Computed values

When SnGeSi4O12 in C2, no. 5 is calculated with LAK (remark: doubtful: it includes the strain energy of another functional's geometry), the E_mix (ref. SnSi2O6 and GeSi2O6, both C2) is 3.110 meV atom⁻¹.